Ca1 Ir1 P1 (I4_1md), 193Ir Mössbauer spectroscopy by r2SCAN meta-GGA -> quadrupolar splitting for Ir -4.22 mm/s, V_zz at the Ir nucleus -24.1 ×10²¹ V/m², Ir-site field-gradient asymmetry parameter 0.92
CaSb4Te7 (P-3m1), holes by HSE06 with spin–orbit coupling -> S (900 K, doping 1e+18 cm⁻³) 13 μV/K
orthorhombic strontium zirconate (001) on an YAG(110) substrate by r2SCAN+rVV10 -> ideal work of separation (W_sep) 2.07 J/m2, interface dipole barrier 0.02 eV
Al2 Ca1 O6 Si1 (Cc), Ti substitutional on Al, site 4a at 0.3 0.4 0.97, in the growth that favours it most by r2SCAN with HSE06 band edges (remark: further charges may be stable) -> defect formation energy at mid-gap -0.49 eV
Au1 Se1 Y2 (Cmcm) by r2SCAN meta-GGA -> V_zz at the Au nucleus -25.6 ×10²¹ V/m², Au-site field-gradient asymmetry parameter 0.62, abs(C_Q) for Au 339 MHz, maximum gold nuclear quadrupole resonance (NQR) frequency 180 MHz
Ag1 Ba1 La1 S2 Se1 (Cmcm) by r2SCAN with spin–orbit coupling -> relaxation-time-normalized electrical conductivity of the undoped crystal at 900 K 1.6e-05 ×10¹⁸ per Ω m s
Au1 Pd1 W1 (P4/nmm) by r2SCAN meta-GGA -> V_zz at the Au nucleus 8.00 ×10²¹ V/m², Au-site field-gradient asymmetry parameter 0.00, abs(C_Q) for Au 106 MHz, maximum gold nuclear quadrupole resonance (NQR) frequency 52.9 MHz
MnPdBr6 (C2/m) by r2SCAN with spin–orbit coupling -> MAE density 0.19 MJ/m³, magnetic anisotropy energy (MAE) 0.25 meV per magnetic atom
S3 Sb2 (R-3m) by HSE06 with spin–orbit coupling -> n_i at 300 K 1e+13 per cm³
Cl12 Cs1 Hg2 Np3 (C2/m) by r2SCAN+U -> V_zz at the Hg nucleus -12.3 ×10²¹ V/m², Hg-site field-gradient asymmetry parameter 0.29
alpha-Mg2GeO4, Mg on the Ge site, in the growth that favours it most by r2SCAN with HSE06 band edges (remark: further charges may be stable) -> defect formation energy at the valence band maximum (q = -1) 6.29 eV, defect formation energy at the valence band maximum (q = -2) 9.49 eV
Mn1 V4 W1 (P2/m) by r2SCAN with spin–orbit coupling -> MAE density 0.11 MJ/m³, magnetic anisotropy energy (MAE) 0.012 meV per magnetic atom
Bi1 O6 Sb1 Ti1 (P312), at 300 K by r2SCAN meta-GGA -> a-axis phonon thermal conductivity κ_ph 1.8 W/m·K, κ_L along b 1.8 W/m·K, c-axis phonon thermal conductivity k_ph 1.8 W/m·K
AgHfO(PO4) (C2/c) by r2SCAN meta-GGA -> Ag RMS displacement per axis at 298 K 0.178 Å, Hf RMS displacement per axis at 298 K 0.076 Å, P RMS displacement per axis at 298 K 0.073 Å, O RMS displacement per axis at 298 K 0.100 Å
VMnIrGa (I-4m2) by r2SCAN with spin–orbit coupling -> m_L(Mn) with spins along the c direction 0.044 μB, m_L(Ir) with spins along the c direction 0.036 μB, V orbital moment for magnetization along the a axis 0.015 μB, Mn orbital moment for magnetization along the a axis 0.040 μB, Ir orbital moment for magnetization along the a axis 0.071 μB
Cr1 Fe14 Zn1 (Cmmm) by r2SCAN with spin–orbit coupling -> Cr orbital moment for magnetization along the b axis -0.019 μB
NiIrVS4 (Imma), 193Ir Mössbauer spectrum by r2SCAN meta-GGA -> quadrupolar splitting for Ir -1.08 mm/s, V_zz at the Ir nucleus -7.00 ×10²¹ V/m², Ir-site field-gradient asymmetry parameter 0.00
apatite-type Sr5V3O12F, Gd substitutional on Sr, site 6h at 0.01 0.25 0.25 by r2SCAN with HSE06 band edges (remark: further charges may be stable; 4f levels left out) -> E_CBM - E(+/0) 0.98 eV
Al1 Au1 Cu2 (I4/mmm) by r2SCAN meta-GGA -> abs(C_Q) for Au 238 MHz, maximum gold nuclear quadrupole resonance (NQR) frequency 119 MHz
Bi1 I1 O4 (Pca2_1) by r2SCAN+rVV10 -> Bi RMS displacement per axis at 298 K 0.085 Å, I RMS displacement per axis at 298 K 0.078 Å, O RMS displacement per axis at 298 K 0.111 Å
Al2 Co1 Pd1 (P4/mmm) by r2SCAN with spin–orbit coupling -> m_L(Co) with spins along the c direction 0.024 μB, Co orbital moment for magnetization along the a axis 0.036 μB
Cs1 Ir1 P1 (P4/nmm) by r2SCAN+rVV10 -> abs(C_Q) for Ir 130 MHz, maximum iridium nuclear quadrupole resonance (NQR) frequency 64.8 MHz, V_zz at the P nucleus -3.73 ×10²¹ V/m², P-site field-gradient asymmetry parameter 0.00
As1 Ca6 P1 Sb2 (P2_1/c), C substitutional on Sb by DD-RSH-CAM -> E(3+/2+) - E_VBM 0.31 eV, E_CBM - E(3+/2+) 1.57 eV, E(0/−) - E_VBM 1.15 eV, E_CBM - E(0/−) 0.73 eV
La4Ni3Ir (Pmm2) by r2SCAN meta-GGA -> V_zz at the Ir nucleus 13.7 ×10²¹ V/m², Ir-site field-gradient asymmetry parameter 0.16, abs(C_Q) for Ir 269 MHz, maximum iridium nuclear quadrupole resonance (NQR) frequency 135 MHz